GGA-PBE gives the (111) surface plane of fcc Pt (11.5 Å thin film) a mean distance to the nearest neighbour of 2.794 Å, a distance between the film's outermost nuclei of 9.156 Å and a shortest distance between two atoms of 2.787 Å. rev-vdW-DF2 gives a sheet of Ge2NBr (space group Pmn21) (2 layers) a mean distance to the nearest neighbour of 2.177 Å, a height between the outermost atoms of 18.66 Å and a mean spacing of the layers of 10.69 Å. GGA-PBE gives the (11-20) surface plane of SnGe4STe4 (space group #160) (6.3 Å thin film) a mean distance to the nearest neighbour of 2.654 Å, a distance between the film's outermost nuclei of 4.230 Å and a shortest distance between two atoms of 2.453 Å. GGA-PBEsol gives the (10-10) surface plane of HfZr2N3 (space group #164) (11.1 Å thin film) a mean distance to the nearest neighbour of 2.164 Å, a distance between the film's outermost nuclei of 9.804 Å and a shortest distance between two atoms of 2.018 Å. GGA-PBE gives the (11-20) surface plane of CuPt-ordered In2SbAs (space group #160) (9.1 Å thin film) a mean distance to the nearest neighbour of 2.715 Å, a distance between the film's outermost nuclei of 7.761 Å and a shortest distance between two atoms of 2.659 Å. GGA-PBEsol predicts that the (100) surface plane of Ta2AsP (space group #44) (5.0 Å thin film) has a mean distance to the nearest neighbour of 2.477 Å, a distance between the film's outermost nuclei of 3.733 Å and a shortest distance between two atoms of 2.351 Å. GGA-PBE predicts that the (11-20) surface plane of Bi2Te3-type In2Te3 (4.3 Å thin film) has a mean distance to the nearest neighbour of 2.815 Å, a distance between the film's outermost nuclei of 3.373 Å and a shortest distance between two atoms of 2.762 Å. LDA predicts that the (110) surface plane of MnFe2Ni (space group #123) (3.4 Å thin film) has a mean distance to the nearest neighbour of 2.388 Å, a distance between the film's outermost nuclei of 1.940 Å and a shortest distance between two atoms of 2.363 Å. r²SCAN gives the (100) surface plane of tetragonal ZrO2 (5.4 Å thin film) a mean distance to the nearest neighbour of 2.063 Å, a distance between the film's outermost nuclei of 3.863 Å and a shortest distance between two atoms of 2.041 Å. GGA-PBE gives the (100) surface of CoGa3 (space group P42/mnm) (12.5 Å film) a mean distance to the nearest neighbour of 2.375 Å, a distance between the film's outermost nuclei of 11.51 Å and a shortest distance between two atoms of 2.302 Å. GGA-PBEsol gives the (11-20) surface plane of InGa2Al2As5 (space group #160) (6.1 Å thin film) a mean distance to the nearest neighbour of 2.464 Å, a distance between the film's outermost nuclei of 4.880 Å and a shortest distance between two atoms of 2.428 Å. GGA-PBE gives the (001) surface plane of HfTiO4 (space group #13) (7.7 Å thin film) a mean distance to the nearest neighbour of 1.949 Å, a distance between the film's outermost nuclei of 6.086 Å and a shortest distance between two atoms of 1.844 Å. GGA-PBEsol predicts that a (010) slab of ScIn2AlN4 (about 8 Å thick, orientation given in the ordered crystal's axes, with phosphorus in place of the outermost nitrogen) has a mean distance to the nearest neighbour of 2.018 Å, a height between the outermost atoms of 8.446 Å and a distance from a replaced site to the nearest atom of the rest of the film of 2.356 Å. GGA-PBEsol gives the (0001) surface plane of 2H-Ag (7.0 Å thin film) a mean distance to the nearest neighbour of 2.854 Å, a distance between the film's outermost nuclei of 4.649 Å and a shortest distance between two atoms of 2.854 Å. GGA-PBEsol predicts that a (001) slab of CoPt (parent-cubic {311} orientation, thickness of about 9 Å, with replacement of the outermost platinum by iridium) has a mean distance to the nearest neighbour of 2.490 Å, a height between the outermost atoms of 7.195 Å and a distance from a replaced site to the nearest atom of the rest of the film of 2.456 Å. GGA-PBEsol predicts that the (110) surface of bcc Fe (space group Im-3m) (5.9 Å film) has a mean distance to the nearest neighbour of 2.412 Å, a distance between the film's outermost nuclei of 3.983 Å and a shortest distance between two atoms of 2.412 Å. GGA-PBEsol gives a (11-20) film of MgZnSe2 (about 10 Å thick, with Te for the outermost Se) a mean distance to the nearest neighbour of 2.494 Å, a height between the outermost atoms of 9.315 Å and a distance from a replaced site to the nearest atom of the rest of the film of 2.552 Å. GGA-PBEsol predicts that the (010) surface plane of SnSiO4 (space group #65) (6.4 Å thin film) has a mean distance to the nearest neighbour of 1.849 Å, a distance between the film's outermost nuclei of 5.806 Å and a shortest distance between two atoms of 1.734 Å. PBE+D3(BJ) predicts that an isolated sheet of Sn3SeS5 (space group #146) (1-layer) has a mean distance to the nearest neighbour of 2.593 Å, a height between the outermost atoms of 3.116 Å and a lattice constant a of 6.380 Å. GGA-PBEsol predicts that the (10-10) surface plane of PdAuSn2 (space group #164) (10.8 Å thin film) has a mean distance to the nearest neighbour of 2.714 Å, a distance between the film's outermost nuclei of 9.276 Å and a shortest distance between two atoms of 2.681 Å. r²SCAN gives the (0001) surface of rhombohedral Sb (space group R-3m) (7.4 Å film) a mean distance to the nearest neighbour of 2.930 Å, a distance between the film's outermost nuclei of 5.400 Å and a shortest distance between two atoms of 2.930 Å. GGA-PBE gives the (010) surface plane of MoSi2C3 (space group #44) (14.5 Å thin film) a mean distance to the nearest neighbour of 1.871 Å, a distance between the film's outermost nuclei of 12.96 Å and a shortest distance between two atoms of 1.772 Å. GGA-PBE gives the (100) surface of tetragonal ZrOS (space group P4/nmm) (9.0 Å film) a mean distance to the nearest neighbour of 2.303 Å, a distance between the film's outermost nuclei of 8.628 Å and a shortest distance between two atoms of 2.019 Å. r²SCAN predicts that the (010) surface of CsGeBr2Cl (space group Cm) (4.0 Å film) has a mean distance to the nearest neighbour of 2.642 Å, a distance between the film's outermost nuclei of 3.683 Å and a shortest distance between two atoms of 2.319 Å. r²SCAN gives the (100) surface plane of stishovite (SiO2) (space group #136) (6.3 Å thin film) a mean distance to the nearest neighbour of 1.721 Å, a distance between the film's outermost nuclei of 5.953 Å and a shortest distance between two atoms of 1.683 Å. rev-vdW-DF2 gives a sheet of CoSO (space group P3m1) (2 layers) a mean distance to the nearest neighbour of 2.023 Å, a height between the outermost atoms of 6.849 Å and a mean spacing of the layers of 4.629 Å. PBE+D3(BJ) predicts that an isolated sheet of MoReS4 (space group #8) (2 layers thick) has a mean distance to the nearest neighbour of 2.387 Å, a height between the outermost atoms of 9.316 Å and a mean spacing of the layers of 6.027 Å. GGA-PBEsol gives the (010) surface plane of C54-TiSi2 (8.2 Å thin film) a mean distance to the nearest neighbour of 2.496 Å, a distance between the film's outermost nuclei of 7.099 Å and a shortest distance between two atoms of 2.485 Å. GGA-PBEsol gives the (010) surface plane of Pb6S5Se (space group #12) (12.6 Å thin film) a mean distance to the nearest neighbour of 2.758 Å, a distance between the film's outermost nuclei of 10.56 Å and a shortest distance between two atoms of 2.723 Å. GGA-PBEsol gives the (11-20) surface of CuZn (space group R-3m) (6.6 Å film) a mean distance to the nearest neighbour of 2.500 Å, a distance between the film's outermost nuclei of 5.314 Å and a shortest distance between two atoms of 2.445 Å. rev-vdW-DF2 predicts that a sheet of PdWO4 (space group Cmmm) (1 layer) has a mean distance to the nearest neighbour of 1.949 Å, a height between the outermost atoms of 2.503 Å, a lattice constant a of 2.976 Å and a lattice constant b of 6.537 Å. GGA-PBEsol predicts that the (100) surface plane of YNbO4 (space group #4) (15.3 Å thin film) has a mean distance to the nearest neighbour of 1.995 Å, a distance between the film's outermost nuclei of 14.72 Å and a shortest distance between two atoms of 1.816 Å.